Simulation summary

Calculations on Be2 F5 Rb1 (C2) with DFT (LDA) yield a me* of 0.62 m0. With DFT-PBEsol, we obtain for Hf1 Ru2 Zr1 (Fm3̄m) a formation energy per atom of -0.70 eV/atom. Calculations on Hf1 Se5 Te1 Ti1 Zr1 (P1) (on the lattice of HfZrTiTeS5) with r²SCAN+D3(BJ) (remark: without LO-TO splitting) yield a top zone-centre optical mode of 274 cm-1. With DFT-HSE06, we obtain for Al1 Ba1 Sr2 (P4mm) a cell volume per atom of 45.8 Å3/atom.